First-principles data

Calculations on orthorhombic Nd$_{2}$InNbO$_{7}$ in Imma with r2SCAN+rVV10 yield an atomic volume of 13.6 A^3/atom.
Calculations on Ca2Ge2As3P in C2 with DFT-HSE06 yield a calculated minimum direct band gap of 1.68 eV.
With DFT-r2SCAN, we obtain for Mg2BiN in Cmcm an atomic volume of 18.9 A^3/atom.
With r2SCAN+U, we obtain for monoclinic GaV$_{3}$O$_{8}$ in Cm (remark: the magnetic order is undecided) a maximum on-site magnetic moment of 0.86 μ_B, a magnetization of 0.17 T and an energy by which FM order is favored over the best competing order of 1 meV per magnetic atom.
Calculations on orthorhombic SiAs$_{2}$ in Pbam with AMSET without the carriers' screening of phonons (r2SCAN's bands fitted to HSE06's, with spin-orbit coupling) yield an AMSET-predicted Seebeck coefficient α at n$_{h}$ = 10¹⁹ cm⁻³ and T = 600 K of 336 μV K⁻¹, a 1/τ$_{POP}$ (holes, pure crystal, 600 K) of 15.3 per ps and a polar optical phonon (POP) fraction of intrinsic hole scattering at 600 K of 50 %.
With r2SCAN+U, we obtain for triclinic Y$_{2}$CuGe$_{4}$O$_{12}$ in P-1 an atomic volume of 13.2 A^3/atom.
With r2SCAN, from the optical spectrum, we obtain for orthorhombic MnFe$_{2}$Ge$_{3}$ in Cmmm a Drude plasma energy ħω_p of 2.98 eV.
Calculations on cubic Ni$_{2}$TaAl in Fm-3m (gap: HSE06, wavelength: 365, period: 100, width: 30, height: 150) with PBEsol, with independent particles yield an optical constant n of the film at a wavelength of 365 nm of 3.95 and an extinction coefficient k of the film at 365 nm of 2.94.
With DFT-r2SCAN, we obtain for orthorhombic AlAsO$_{3}$ in Pnma a calculated density of 5.06 g cm⁻³, an energy above the lowest-energy combination of other phases of 248 meV per atom and a cohesive energy of 5.03 eV per atom.
With an optimally tuned hybrid with spin-orbit coupling, we obtain for ZnAlAsSe in Pmm2 a calculated bandgap energy of 2.23 eV.
With r2SCAN+rVV10, we obtain for BiSeCl in Pnma a calculated density of 6.74 g cm⁻³, an energy above the lowest-energy combination of other phases of -30 meV per atom and a cohesive energy of 3.01 eV per atom.
With Eliashberg theory (on r2SCAN's linear response, with PBEsol's spin-orbit correction), we obtain for tetragonal Hf$_{2}$SiAs$_{3}$ in P-4m2 a λ × mean-squared phonon energy from r2SCAN (SOC correction included, if any) of 161 meV² and a logarithmic average phonon frequency ω$_{log}$ of 15.3 meV.
Calculations on monoclinic Bi$_{7}$Ta$_{3}$O$_{18}$ in C2/m with DFT-r2SCAN yield a formation enthalpy of -2.02 eV per atom.
Calculations on tetragonal Nd$_{5}$GeSe$_{4}$ in I4/m with DFT-r2SCAN yield a ρ(300 K) of 26.5 μΩ·cm.
Calculations on rhombohedral PbTiS$_{2}$ in R-3m with r2SCAN+rVV10 yield an incompressibility of 66 GPa.
Calculations on cubic pyrochlore Y$_{2}$Ge$_{2}$O$_{7}$ with DFT-r2SCAN yield a high-frequency dielectric constant ε$_{∞}$ of 4.08, a frequency of the lowest Γ-point optical mode of 84 cm^-1 and a highest Γ-point phonon frequency including LO–TO splitting of 753 cm^-1.
With r2SCAN+rVV10, we obtain for α-GeSe a formation enthalpy of -0.21 eV per atom. In experiments on it, the formation enthalpy is -50.3 kJ/mol (298.15 K).
With DFT-r2SCAN, we obtain for Ni4AlGe3 in Cm a calculated density of 7.57 g cm⁻³, an energy above the lowest-energy combination of other phases of 51 meV per atom, a cohesive energy of 4.55 eV per atom and a N(E$_{F}$) of 0.46 per eV per atom.
With phonons alone in r2SCAN, at 300 K, we obtain for orthorhombic Ba$_{3}$Pd$_{4}$As$_{4}$ in Pmmm a conduction-electron mean free path at 300 K calculated with r2SCAN plus any correction for spin-orbit interaction of 6.8 nm and a phonon contribution to the electrical resistivity at 300 K of 46.80 μΩ·cm.
Calculations on Cu3Ga3SnSe8 in P-4 with DFT-r2SCAN yield an atomic volume of 23.4 A^3/atom.
With DFT-HSE06, we obtain for HfTi2O6 in C2/m a calculated bandgap energy of 4.70 eV.
Calculations on the (0001) surface of Cr2O3 in R-3c with r2SCAN+U yield a surface formation energy of 1.91 J/m^2.
Calculations on rhombohedral Bi$_{2}$Sn$_{3}$Te$_{2}$S$_{4}$ in R-3m with r2SCAN+rVV10 yield a net spin moment of 0.00 μB per atom.
Calculations on Mg5NiO6 in C2/m with DFT-r2SCAN yield a maximum on-site magnetic moment of 1.64 μ_B, a magnetization of 0.00 T and an energy by which FM order is favored over the best competing order of -1 meV per magnetic atom.